{"formula": "unsupported 2-cation-layer HfO2 (010) slab cleaved from the monoclinic P21/c phase", "case": "before adsorption", "xc": "one-shot HSE06 on r2SCAN+rVV10 orbitals and geometries", "remark": "not checked against measurements; it may have no barrier to the lower form; only metastable; the k-mesh can miss a band edge", "average ionization potential of the two surfaces [eV]": 8.27, "electron affinity E_vac − EC (avg. of both sides) [eV]": 3.30, "calculated band gap Eg (counting any surface states) [eV]": 4.97}
{"formula": "free-standing (001) slab of polar orthorhombic (Pca21) Hf0.5Zr0.5O2 with 8 cation layers", "case": "polar axis: c, ordering: alternate Hf and Zr planes, adsorbates per 26 Å²: 1 OH⁻ on positive face, 1 H⁺ on negative face", "xc": "r2SCAN+rVV10", "remark": "not checked against measurements; sensitive to the arrangement of H; the k-mesh can miss a band edge", "ionization potential of the positively poled surface [eV]": 6.63, "IE of the P⁻ face [eV]": 6.35, "Eea (positively polarised face) [eV]": 2.69, "EA (negative polar face) [eV]": 2.40, "calculated band gap Eg (counting any surface states) [eV]": 3.94}
{"formula": "free-standing (001) slab of polar orthorhombic (Pca21) ZrO2 with 6 cation layers", "case": "polar c axis, +1.5% in-plane biaxial strain, 1 OH⁻ on the P+ face and 1 H⁺ on the P− face per 27 Å²", "xc": "HSE06 on r2SCAN+rVV10 geometries", "remark": "not checked against measurements; sensitive to the arrangement of H; the k-mesh can miss a band edge", "ionization potential of the positively poled surface [eV]": 7.36, "IE of the P⁻ face [eV]": 7.11, "Eea (positively polarised face) [eV]": 2.29, "EA (negative polar face) [eV]": 2.03, "calculated band gap Eg (counting any surface states) [eV]": 5.08}